LaGaAl (I41md) / r2SCAN / volume 25 Å³ per atom
AgIn$_{2}$AsTe$_{2}$ (No. 119) / HSE06 / calculated least direct gap 0.51 eV / calculated band gap with spin-orbit coupling 0.31 eV
LaPdAs (P63/mmc), (10-13) surface / r2SCAN / work function 2.5 eV
Ni$_{3}$Si$_{4}$ (No. 12) / RPBE (remark: −0.65 eV and −1.18 eV on other faces) / adsorption energy of S by RPBE -0.84 eV
Sc$_{2}$IrO$_{6}$ (No. 150) / r2SCAN / shear modulus 69 GPa / Young's modulus 182 GPa
Bi$_{7}$Al$_{8}$Mo(BO$_{3}$)$_{16}$ (No. 5) / r2SCAN / formation energy -2.4 eV per atom
BaYCl5 (C2/c) / r2SCAN / net magnetic moment 0.0 μB per atom
Ti$_{3}$C$_{2}$ MXene (No. 194) / r2SCAN / density 4.53 g/cm³ / energy above competing phases 89 meV/atom / cohesive energy 6.67 eV/atom / states at Fermi level 0.27 per eV per atom
Be2GeSiN4 (Pmn21) / a search for surface states (r2SCAN) / calculated semilocal surface band gap 4.82 eV
MgZrZn$_{2}$ (No. 123), (100) facet / r2SCAN (remark: on the ZrZn side of (100), next to Zr) / barrier to splitting adsorbed H2 in r2SCAN 0.14 eV / transition-state energy for splitting H2 in r2SCAN -0.27 eV
Mn$_{3}$WS$_{6}$ (No. 146) / r2SCAN (remark: the magnetic order is undecided) / net magnetic moment 0.5 μB per atom
Nd$_{2}$Nb$_{3}$Si$_{4}$ (No. 14), (100) facet / r2SCAN / surface energy 1.4 J/m²
Zn$_{4}$BeS$_{5}$ (No. 119) / HSE06 / calculated least direct gap 3.75 eV
Mg3Rh4As (I4/mmm), (100) surface / r2SCAN / surface energy 1.6 J/m²
AgZn2AlS4 (I-42m) / r2SCAN / density 4.01 g/cm³ / energy above competing phases 13 meV/atom / cohesive energy 3.59 eV/atom
Ta$_{2}$GeB (No. 194) / r2SCAN / bulk modulus 206 GPa